crystal & space group & case & method & remark & result \\
\hline
aqueous In–P oxidation reaction between H$_2$O$_2$ and the In(OH)$_2$(H$_2$O)–PH$_2$ molecular cluster model of InP & - & cluster-continuum, 1 added explicit waters, etchant at 1 M, stepwise oxidative path & ωB97M-V/C-PCM//B3LYP-D4 & this method missed its lab check; probably too high, as this functional overestimates saddles with a long O-O bond; the metal has fewer neighbors than in many solids, so may react far more easily than its film; the metal may hold too few waters; ωB97M-V's barriers on metals are below measured ones & ΔG‡ at 25 °C (maximum rise in G from the reactants or any prior minimum) 127.4 kJ/mol; common logarithm of the transition-state theory (TST) rate per bond per second in 1 molar etchant at 25 °C -9.5 \\
planar-constrained hexagonal h-Al$_{0.75}$Sc$_{0.25}$N with 4.17% of the cations replaced by Ca and 4.17% by Si & - & zero stress, one Al$_{32}$Sc$_{12}$Si$_2$Ca$_2$N$_{48}$ special quasirandom structure (SQS) & r2SCAN+rVV10 & not checked against measurements & energy difference from the wurtzite phase, E − E$_{wurtzite}$ 133.2 meV per formula unit \\
rock-salt MgO & - & N incorporated on the O sublattice, total magnetic moment 2 μB for q = +1 and 1 μB for q = 0 & DD-r2SCAN & from an extrapolated curve; such barriers missed their lab check, and real ones can be far lower & ΔE$_b$ for hole capture, q = 0 (classical, from potential energy curves along the configuration coordinate) 0.17 eV \\
OH-terminated α-cristobalite SiO$_2$(101) with 4.9 single Si-OH groups per nm² & - & band of the bend of OH bonded to Si (mixed with the Si-O stretch of OH bonded to Si; 3 modes per cell) at the reacting site after the step O-H* + MoCl5 → O-MoCl4* + HCl, 1.6 nm² supercell & r2SCAN+rVV10 & not checked against measurements; the product may have lower forms & per-cell infrared absorption intensity for light polarized normal to the surface 84 km/mol \\
HfN & Fm$\bar{3}$m, cubic & Bi incorporated on the N sublattice & RPBE on r2SCAN geometries & not checked against measurements & solution energy of Bi relative to bulk Bi and N$_2$ 11.30 eV \\
subsurface O interstitial at the Si-terminated (112) surface of tetragonal MoSi$_2$ & - & weakest-bound O at 9.7 atoms/nm² (8/cell), most stable subsurface site at depth ≤ 2.15 Å, others still adsorbed & RPBE on rescaled rev-vdW-DF2 geometries & the same calculation in rev-vdW-DF2 missed its lab check on pure metals; the layer reconstructs the surface, and other reconstructions may be lower; a whole plane shifted sideways, so it may depend on the slab's size; metastable, as a structure with a displaced host atom lies over 1 eV lower; reference state: metastable, as a structure with another adatom moved lies lower & energy with respect to surface-adsorbed O 1.17 eV \\
diffusion of the O interstitial or interstitialcy along the Σ5 (210)[001] symmetric tilt grain boundary in rock-salt TiN & - & - & r2SCAN & not checked against measurements & defect segregation energy, E$_{seg}$, from the TiN bulk to the boundary (negative for attraction) -5.42 eV \\
β-Ga2O3 & C2/m & Ti on Ga's site next to a vacancy of O, on the Ga site with 6 O neighbours at a mean 2.00 Å and the O site with 4 Ga neighbours at a mean 2.01 Å, net spin 0 μB at charge +3 and 1 μB at charge +2 & DD-r2SCAN & one charge is never the lowest (negative U); the pair isn't bound at some charges; the host also self-traps holes; such values missed their lab check & vertical transition energy for radiative hole capture, initial charge state +2 2.20 eV; vertical photoionization energy for hole emission from charge state +3 4.52 eV \\
α-Al$_2$O$_3$ & - & Cl-Si pair (Cl$_\text{O}$–Si$_\text{Al}$), ground-state configuration in each charge state & DD-r2SCAN & not checked against measurements & lowest eigenvalue of the elastic dipole tensor in charge state 0 (positive for lattice expansion) 23.6 eV; intermediate principal elastic dipole component, charge 0 (sign convention: positive = expansive) 31.8 eV; largest eigenvalue of the defect force-dipole tensor at charge 0 (positive when the defect expands the lattice) 41.7 eV \\
clean Ru(0001) surface & - & band of the bend of NH bonded to three Ru (mixed with the in-plane vibration of H bonded to three Ru; 2 modes per cell) at the reacting site after the step NH2* → NH* + H* (earlier: NH2 is adsorbed alone), 1.0 nm² supercell & PBEsol & not checked against measurements; the product may have lower forms & per-cell infrared absorption intensity for light polarized normal to the surface 0.0 km/mol \\
Pd dopant at the coincidence-site-lattice interface between Cu(111) and two stacked graphene sheets & - & one solute in every 0.66 nm², 12:13 surface cells coincident, 16.1° twist, graphene lattice strained by -1.5% and -1.5% & rev-vdW-DF2 & the same calculation in r2SCAN missed its lab check; an idealized interface, with no sites tried inside the graphene & Δ(2γ_int) per solute atom in the Rice-Wang model, solute on the Cu fracture surface (negative = embrittling) 0.04 eV \\
HfSiO$_4$ in non-crystalline form & - & reaction Si-O + HCl → Si-Cl + H-O of one molecule with one Si-O bond, once reacted, for a typical 1.65 Å bond whose attacked Si has 4 O neighbours and whose leaving O has 1 Si and 2 Hf neighbours at 95° and 127° to the bond & r2SCAN+rVV10 & a learned potential made the glass; other bonds change too; the molecule splits at another bond first & Bader atomic charge Q of the attacked silicon centre 3.17 e; Bader effective charge of the departing O atom -1.32 e; Bader charge of the molecule-derived Cl -0.74 e; q$_{Bader}$(transferred H) 0.63 e \\
CoSi$_2$ & Fm$\bar{3}$m, cubic & Cr incorporated on the Co sublattice, rich limits from the elemental reference phases or the onset of spontaneous vacancy formation, neglecting secondary compound phases & PBEsol on r2SCAN geometries & not checked against measurements & dissolution energy of Cr from bulk Cr (Co-rich) 2.65 eV; dissolution energy of Cr from bulk Cr (Si-rich) 0.91 eV \\
Al(C$_2$H$_5$)$_3$(ads) → Al(C$_2$H$_5$)$_2$(ads) + C$_2$H$_5$(ads) on iPr-dad-precovered Al/Ni-terminated NiAl(110) (1.2 iPr-dad per nm²) & - & 1.64 nm² cell, iPr-dad: 1,4-diisopropyl-1,4-diazabutadiene & harmonic transition-state theory on RPBE//rev-vdW-DF2 & no saddle, and the path may rise further; may be too fast, as any rise to the separated fragments isn't counted & common logarithm of the reaction probability per surface collision from the gas phase at 300 °C, layer blocking not included -16.9 \\
bare Ge(100), with buckled dimers (p(2×2)) & - & C atom (in CO; bonded to O, and to Ge of the surface) of reacted W(CO)6 (split into C5O5W (on Ge) and CO (on Ge)), coverage 0.78 per nm² & HSE06 ΔSCF on r2SCAN+rVV10 geometries & its lab check passed, but had no case like this; other products may be lower; less sure, as electrons probably drifted into a level that the hole pulls down & E$_B$(C 1s) (adsorbate-free surface E$_{vac}$ = 0, calibrated to one experimental line) 291.94 eV \\
O vacancy with added N near the interface of amorphous Al$_2$O$_3$ on β-Ga$_2$O$_3$($\bar{2}$01) & - & a-Al$_2$O$_3$ side of interface 1, d = 1.1 Å & r2SCAN & one site in one model; a metastable level in HSE06; the same calculation in HSE06 missed its lab check & defect transition energy (+2/+1) measured upward from the top of the β-Ga$_2$O$_3$ valence band 1.11 eV \\